- the reaction CH2CHCH* → CHCHCH* + H* on Ni/Si-terminated NiSi(010) (axes b < a < c): r2SCAN+rVV10//rev-vdW-DF2 (remark: the same calculation in rev-vdW-DF2 missed its lab check) E_TS − E_IS, with the adsorbed reactant as initial state 1.09 eV
- O vacancy with 2 N in place of 2 O beside it near the interface of orthorhombic HfO2(100) on amorphous SiO2, 0.7 Å from interface 1, on the orthorhombic HfO2 side: DFT (r2SCAN) (remark: one site in one model; shallow levels aren't counted; involves a charge at which two N have bonded as N2 or its anion; the defect moves or rebonds away from this site; includes a wider rearrangement of the stack; its depth differs with its charge) lowest-energy charge state with the Fermi level at the valence-band maximum of orthorhombic HfO2 6 e, thermodynamically stable charge state at E_F = E_CBM of orthorhombic HfO2 -2 e
- a Si vacancy near the interface of SiO2 on Si0.75Ge0.25(110) strained to Si, 0.8 Å into the Si0.75Ge0.25 from interface 1, at a site bonded to 1 O + 3 Si: hybrid DFT (HSE06) (remark: one site in one model) total spin moment in charge state +1 1 Bohr magnetons, shortest interatomic distance across the vacant site, O-Si, for charge state q = +1 1.63 Å, peak single-atom spin from Hirshfeld population analysis, on Si, in the +1 charge state 0.55 Bohr magnetons
- α-quartz SiO2 (P3221), Mg on Si's site next to interstitial Cu, charge +2, spin 3/2, about C1 symmetry, nucleus: Si with 4 O at 1.59 to 1.68 Å, 1.68 Å from the atom with the most spin: r2SCAN on HSE06 geometries (remark: the isotropic part lacks core polarization) ²⁹Si isotropic hyperfine coupling constant 11.4 MHz, axial component b of the ²⁹Si hyperfine tensor (A∥ = a + 2b) 0.24 MHz
- clean iridium (111) surface, ordered monolayer of the phosphonic acid C11H25O4P (R-PO(OH)2 → RPO3H* + ½ H2, R = 11-hydroxyundecyl), 4.49 × 10¹⁴ molecules/cm², 2 per cell: BEEF-vdW on rev-vdW-DF2 geometries (remark: this kind of calculation missed its lab check; such changes were mostly too negative) work function difference (coated minus uncoated) -2.84 eV
- gas-phase conversion of ScBr3 to Sc(PH2)Br2 via protonolysis by PH3 with release of HBr: collision-limit rate theory on PW6B95-D3(BJ)//ωB97X-D3(BJ) (remark: the same calculation in ωB97M-V missed its lab check on rates; no saddle was found, and the real rate may be far lower) log10 k_∞ at 100 °C (upper limit, k_∞ in cm³ molecule⁻¹ s⁻¹) -30.3, log10 k_∞ at 200 °C (upper limit, k_∞ in cm³ molecule⁻¹ s⁻¹) -25.6, log10 k_∞ at 300 °C (upper limit, k_∞ in cm³ molecule⁻¹ s⁻¹) -22.5, log10 k_∞ at 400 °C (upper limit, k_∞ in cm³ molecule⁻¹ s⁻¹) -20.3
- clean β-Si3N4(10-10) surface, Cl atom (in Cl2Zr; bonded to Zr) of reacted ZrCl4 (split into Cl2Zr (on N and Si) and 2 × Cl (on Si)), surface coverage 0.76 nm⁻²: r2SCAN ΔSCF on r2SCAN+rVV10 geometries (remark: not checked against measurements; other products may be lower) Cl 2p3/2 core-level shift (CLS) from the line of Cl bound to Zr in gas-phase ZrCl4 -0.99 eV, Cl 2p3/2 CLS in the initial-state approximation, relative to Cl bonded to Zr in isolated ZrCl4 molecules 0.22 eV, core-hole screening part of the Cl 2p3/2 CLS relative to Cl bonded to Zr in an isolated ZrCl4 molecule -1.21 eV
- amorphous In-Zn-O with In:Zn = 1:3, O atom (neighbours Zn at 1.92 Å (which has 4 O), Zn at 1.94 Å (4 O), In at 2.08 Å (5 O), Zn at 2.08 Å (4 O); 2.96 Å from the defect) at an O vacancy holding one H (charge +1; as H on metal; the missing O was bonded to 1 In and 3 Zn; nearest metals Zn at 1.8 Å, In at 2.1 Å, Zn at 2.5 Å, Zn at 2.6 Å and Zn at 2.9 Å): LAK ΔSCF on r2SCAN geometries (remark: not checked against measurements; a learned potential made the glass; without the cell's charged background, about 0.2 eV higher per unit of positive charge) O 1s XPS binding energy shift vs. the mean over O atoms in the defect-free film 0.50 eV